DFT results

initially bare Si(100), with buckled dimers (p(2×2)), then modified (added HF: 0.8 per nm²), recoil ejection of F from the surface, kick along the outward normal to the F atom, which has 1 F-Si bond to the surface and is outermost, 1.18 nm² cell at 0 K
functional: r2SCAN molecular dynamics
remark: not checked against measurements
outward kinetic energy of escaped fluorine (estimated, 6.822 eV recoil): 0.16 eV
outward kinetic energy of escaped fluorine (estimated, 8.409 eV recoil): 2.04 eV